* zinc blende ZnSe (F4̄3m), (v_Se–v_Se) defect complex: HSE net spin moment (charge +4) 0 μB, net spin moment (charge +2) 0 μB, net spin moment (charge 0) 0 μB